First-principles data

Compound, Symmetry, Case, Functional, Remark, Result
a-SiO2 surface at a coverage of 4.1 OH/nm², -, "band of the symmetric C-H stretch of CH3 bonded to C (mixed with the antisymmetric C-H stretch of CH2 bonded to C and N; one mode per cell) at the reacting site after the step (O)2Hf(NEtMe)2* + H2O → (O)2Hf(NEtMe)(OH)* + HNEtMe (earlier: Hf(NEtMe)4 binds at O-H and loses NEtMe as HNEtMe, then the grafted group loses NEtMe as HNEtMe to another O-H), computational cell 1.5 nm² in area", r2SCAN+rVV10, "one small patch, and a learned potential made the glass; the product may have lower forms", mean bond length ⟨r⟩ of the stretching bonds 1.093 Å; bond-parallel Cartesian force constant k_∥ between the two bonded atoms 29.8 eV/Å²; relative contribution of the named vibration to the band 59 %
transition structure for MoH(CH3)I4 formation from MoI4 and CH4 by gas-phase oxidative addition, -, singlet pathway, ωB97X-D3(BJ), -, imag. freq. (abs. value) 602 cm⁻¹; total Hirshfeld charge of the reactant 1 fragment 0.06 e
CoCp(CO)2 adsorbed on a free monolayer of h-BN, -, "coverage 0.74 per nm², intact", rev-vdW-DF2//r2SCAN+rVV10, not checked against measurements, adsorption energy (negative if bound) -0.46 eV
zinc blende CdTe, -, As incorporated on the Te sublattice (AsTe), r2SCAN+rVV10, -, "Q_Bader(As), q = -1 -0.75 e"
bare RuAl(110), -, "surface Al atom (bonded to 6 Ru and 3 Al, and to 2 C of the adsorbate; 0.2 Å below the adsorbate-free surface's top heavy atom) beside intact adsorbed RuCp2, coverage 1.00 per nm²", r2SCAN+rVV10, "partly dissociated, with a bond stretched by over 18%; at best metastable, as a reacted form is lower", shortest Al–Ru bond 2.43 Å; largest bonded Al–Ru distance 2.58 Å; shortest Al–Al bond length 2.84 Å; d_max(Al–Al) 2.92 Å; shortest Al–C bond length to the adsorbate 2.19 Å; longest surface–adsorbate Al–C bond 2.20 Å
Zr adatom on Cu(110), -, -, transition-state theory on RPBE with r2SCAN+rVV10's prefactor, "the same calculation in r2SCAN+rVV10 missed its lab check on barriers; the adatom is metastable, as it's lower once it enters or rearranges the surface; only a scale, as the barrier is under 3 kT", site-to-site jump frequency per path along the easiest direction at 25 °C 4.8e+11 s⁻¹; site-to-site jump frequency per path along the easiest direction at 100 °C 6.2e+11 s⁻¹; site-to-site jump frequency per path along the easiest direction at 250 °C 8.3e+11 s⁻¹; site-to-site jump frequency per path along the easiest direction at 400 °C 9.8e+11 s⁻¹
a-HfO2 with OH coverage of 6.7 nm⁻², -, "C atom (bonded to 3 H and N; one of 6 alike) of intact adsorbed Al(NMe2)3, surface coverage 0.84 nm⁻²", PBEsol ΔSCF on r2SCAN+rVV10 geometries, "its lab check passed, but had no case like this; one small patch, and a learned potential made the glass; at best metastable, as a reacted form is lower", "C 1s BE (vs. E_vac of the adsorbate-free surface, one-point calibration to experiment) 289.88 eV"
amorphous Mo2C with one added Sn atom, -, "inserted into the largest voids, then relaxed, average over sites", RPBE on r2SCAN geometries, not checked against measurements; a learned potential made the glass, formation energy in the Sn-rich limit (bulk Sn reference) 2.25 eV
amorphous Al2O3 on amorphous In3GaZn2O8, -, Al atom (bonded to 3 O at 1.75 to 1.81 Å and 1 In at 2.89 Å; 1.6 Å from the defect's centre; 0.3 Å into the amorphous Al2O3 from the interface) at an O vacancy (charge 0; 0.6 Å into the amorphous In3GaZn2O8 from the interface) in a stack, HSE06 ΔSCF, atoms' shifts narrowly missed their lab check; one small model of the interface; the frozen core made Al's shifts 12% off in test molecules, Al 2p chemical shift from the average binding energy in the bulk-like region of the amorphous Al2O3 in the absence of the defect -0.57 eV
Ni(tmeda)Cl2 adsorbed on Al-terminated Ni2Al3(10-11), -, tmeda: tetramethylethylenediamine, RPBE//rev-vdW-DF2, "the same calculation in rev-vdW-DF2 missed its lab check on binding energies; may be bound too weakly, as this method favours another spin", harmonic free energy of adsorption at 10 Pa and 200 °C -1.75 eV; harmonic free energy of adsorption at 10 Pa and 300 °C -1.47 eV; harmonic free energy of adsorption at 10 Pa and 400 °C -1.20 eV
Co_Ti at the coincidence-site interface between C54 TiSi2(001) and WC-structure TaN(0001) terminated by Ta, -, "lowest-energy site, 1 solute per 1.38 nm² of interface area, 7:19 surface unit-cell matching, 4.2° relative rotation, TaN strains -1.2% and -1.8%, a ≤ b ≤ c axis order", DFT (r2SCAN), "an idealized interface, with no sites tried inside the TaN; the host has moments that may be an artifact", smallest Co-Si spacing around the Co solute 2.20 Å; smallest Co-Ti spacing around the Co solute 2.76 Å; smallest Co-Ta spacing around the Co solute 2.78 Å; Bader charge of the cobalt solute -1.03 e; μ_Hirshfeld(Co solute) 0.00 μ_B; Co solute Voronoi volume 11.4 Å³
chlorinated α-Al2O3(0001) with surface densities of 5.1 nm⁻² terminal Cl and 5.1 nm⁻² bridging OH, -, "reaction O-H* + WF6 → O-WF5* + HF (first ligand exchange), simulation box cross-sectional area: 1.37 nm2", RPBE//r2SCAN+rVV10, not checked against measurements; other bonds change too, ΔE from infinitely separated reactants to infinitely separated products 2.66 eV; relative energy of the adsorbed product state before desorption (separated reactants = 0) 2.67 eV; ΔE for desorption of the volatile product -0.01 eV
"AlN (wurtzite), Mg content 16.7% and Si content 16.7% of cation sites", -, "(0001) layer under equibiaxial strain of +1%, one Al32Mg8Si8N48 special quasi-random cell, domain-wall-free polarity inversion through the h-BN-like layered structure", r2SCAN+rVV10, -, saddle-point volume per cation site 18.76 Å³; lattice parameter ratio c/a of the transition-state structure 1.389; computed electronic band gap (at the transition state) 3.55 eV
Pt adsorbed on free-standing monolayer 1T-SnSe2, -, -, hybrid DFT (HSE06), "the adatom has sunk in, nearly as a split interstitial; such values missed their lab check", transition level ε(2+/+) measured from the VBM 0.30 eV; transition level ε(2+/+) measured down from the CBM 1.22 eV; (+2/+1) charge transition level relative to the vacuum level -6.28 eV; transition level ε(+/0) measured from the VBM 0.60 eV; transition level ε(+/0) measured down from the CBM 0.93 eV; (+1/0) charge transition level relative to the vacuum level -5.98 eV
Si(110)/SiO2 system, -, "Si dangling bond (backed by three Si, a centre of the Pb family) near the interface, 0.9 Å into the Si from interface 1, total charge 0, reaction: Si• + H2S → Si-SH + H", DFT (r2SCAN), "one path at one site in one model; the bonds that change differ from those named; the released atom ends up bonded, not free; not checked against measurements", saddle-point energy relative to the neutral dangling bond and H2S at infinite separation 0.95 eV
amorphous In-Ga-Zn-O (In:Ga:Zn = 2:1:3), -, "Zn atom (neighbours O at 1.97, 1.99 and 2.06 Å; H at 1.63 Å; nearest metal Zn at 2.81 Å; 1.63 Å from the defect) at interstitial H (charge -1; as H on metal; nearest metals Zn at 1.6 Å, Zn at 1.7 Å, Zn at 2.8 Å, Zn at 2.8 Å and Ga at 3.0 Å)", HSE06 ΔSCF on r2SCAN geometries, "not checked against measurements; a learned potential made the glass; usually not the lowest form at this charge; without the cell's charged background, about 0.2 eV higher per unit of positive charge", Zn 2p core-level binding energy shift relative to the Zn average in the defect-free film 0.16 eV
"initially bare GaAs(110), after adsorbing 17.7 O per nm²", -, "reaction H2O(g) → O(surface) + H2(g), 1.35 nm² cell", r2SCAN+rVV10, "this method missed its lab check on metals; a rebuilt layer, which a real surface needn't reach", mean energy of reaction for building up this coverage from zero -0.01 eV
monoclinic ZrO2, -, "Ca–C complex (CaZr–CO), charge -1, spin 1/2, on the O site with 3 Zr at a mean 2.09 Å, about C1 symmetry, nucleus: O with 1 C at 1.44 Å and 3 Zr at 2.22 to 2.25 Å, 1.44 Å from the atom with the most spin", hybrid DFT (HSE06), -, atomic p spin population ρ_p (PAW sphere) 0.046 electrons
non-crystalline Ga-Zn oxide of metal composition Ga:Zn = 5:1, -, "Ga atom (neighbours O at 1.85, 1.85, 1.86 and 1.87 Å; nearest metal Ga at 3.06 Å; 4.67 Å from the defect) at an O vacancy with one H 2.3 Å away (charge 0; as H on metal; the missing O was bonded to 3 Ga; the metals nearest to the vacant site are Ga at 1.8 Å, Ga at 2.0 Å, Ga at 2.2 Å, Ga at 3.1 Å and Zn at 3.4 Å)", DFT (r2SCAN), not checked against measurements; a learned potential made the glass; this method's Ga and In couplings were 30 to 70% too small in two measured radicals; the isotropic part lacks core polarization; this form is never the stable one in HSE06, ⁶⁹Ga isotropic hyperfine coupling constant 58.3 MHz; principal value of A(⁶⁹Ga) with the smallest magnitude 55.9 MHz; principal ⁶⁹Ga HFCC (middle in magnitude) 56.4 MHz; ⁶⁹Ga hyperfine principal value (largest in magnitude) 62.8 MHz
an O vacancy near the interface of amorphous Al2O3 on monolayer MoS2, -, "6.3 Å into the amorphous Al2O3 from interface 2, at a site bonded to 3 Al", HSE06+D3(BJ), one site in one model; a metastable level; includes a wider rearrangement of the stack; not converged with the cell's size; an unsure charge correction; this method missed its lab check; includes rebonding, "optical (0 → +1) transition level above the monolayer MoS2 VBM 0.15 eV; structural relaxation energy after vertical charging, q = 0 to q = +1 1.84 eV; mass-weighted structural difference between the equilibrium geometries in charge states +1 and 0 6.6 amu^½ Å"
TiB2, P6/mmm, "Rh on Ti's site, rich limits set by the pure elements or spontaneous vacancies, ignoring other compounds", DFT (r2SCAN), not checked against measurements; may not be converged with the cell's size, heat of solution of bulk rhodium at the Ti-rich limit 4.67 eV; heat of solution of bulk rhodium at the B-rich limit 1.30 eV
wurtzite BeO, No. 186, "B interstitial defect (B_i), defects of charge +3 at 1×10²⁰ cm⁻³, 300 K, single-mode relaxation time approximation, no scattering by free electrons or holes", HSE06 (partly with r2SCAN force constants) + T-matrix and Boltzmann transport, the same calculation in r2SCAN missed its lab check on dopants that give free carriers; the defect's scattering is probably a little low, phonon frequency at 50% cumulative lattice thermal conductivity 6.4 THz; Λ_ph at 50% cumulative κ_ph 65 nm
"AlN(0001), with NH2 on three in four of the top Al atoms and NH3 on the rest", -, "recoil ejection of Al(NH2) from the surface, kick along the outward normal to the group Al(NH2) as a whole, which has 3 Al-N bonds to the surface and whose Al lies 2.42 Å below the highest atom, 1.00 nm² cell at 0 K, one trajectory after a recoil of 13.92 eV", r2SCAN molecular dynamics, "may be off, as the trajectory didn't conserve energy well", change in potential energy ΔU at t = 6.83 fs 1.53 eV; change in potential energy ΔU at t = 13.69 fs 4.23 eV; change in potential energy ΔU at t = 22.43 fs 7.48 eV; change in potential energy ΔU at t = 34.38 fs 10.45 eV; change in potential energy ΔU at t = 50.88 fs 10.88 eV; change in potential energy ΔU at t = 73.38 fs 10.67 eV
TaC, Fm-3m, "Sc migration by the vacancy mechanism, on Ta's site, paired with a vacancy of Ta", RPBE on r2SCAN geometries, the same calculation in r2SCAN missed its lab check; a saddle isn't fully relaxed, activation energy of diffusion at a fixed vacancy concentration 5.53 eV